{"formula": "orthorhombic Cd3STe2", "sg": "Imm2, orthorhombic", "xc": "GGA-PBEsol", "formation energy [eV per atom]": -0.44}
{"formula": "cubic Pd7Sn", "sg": "Fm-3m, cubic", "xc": "LDA", "remark": "doubtful: it includes the strain energy of another functional's geometry", "formation energy [eV per atom]": -0.26}
{"formula": "cubic lead polonide (PbPo)", "sg": "F-43m, cubic", "xc": "PET-MAD-S 1.6 (machine-learned potential)", "formation energy [eV per atom]": -0.10}
{"formula": "trigonal PtSn2Nb2S10", "sg": "P-3m1, trigonal", "xc": "GAM", "remark": "doubtful: it includes the strain energy of another functional's geometry", "formation energy [eV per atom]": -0.28}